Calculated properties

When the gas-phase dissociative ionization e⁻ + IrCl3Br → IrCl3⁺ + Br + 2 e⁻ is calculated with PBE0-D3(BJ)//ωB97X-D3(BJ) (remark: not checked against measurements; includes a large, rough spin-orbit shift; a ground state's spin is unsure), the thermodynamic threshold (T = 0 K) is 11.27 eV.
We ran ωB97M-V//ωB97X-D3(BJ) on the ZnH⁻ + I dissociation channel of electron attachment to an isolated ZnHI molecule (remark: not checked against measurements) and found that its thermodynamic threshold (T = 0 K) is 2.54 eV.